Simulation summary

GaAuLaCa in P4₂/mmc, No. 131 by r²SCAN (remark: doubtful) -> ΔE relative to the F4̄3m configuration 28.08 meV per atom
Co₄FeW₃ in I4/mmm, No. 139, on the lattice of Cr3FeCo4 by MACE-MPA-0 (machine-learned potential) -> VRH shear modulus G 191.1 GPa, Young's modulus E in the Hill approximation 513.6 GPa, ν_VRH 0.344